PW6B95-D3(BJ)//ωB97X-D3(BJ) (ωB97X-V for some structures) run on exchange reaction WOF₄(g) + Si₂H₆(g) → WH(O)F₃(g) + SiH₃SiH₂F(g) (remark: not checked against measurements) finished: activation enthalpy at 298 K (from separated reactants, singlet path) = 73.2 kJ/mol
PBE0-D3(BJ)//ωB97X-D3(BJ) run on gas-phase ion-pair formation e⁻ + GeMe(NMe2) → GeMe⁺ + NMe2⁻ + e⁻ (remark: not checked against measurements) finished: thermochemical threshold energy at 0 K = 9.80 eV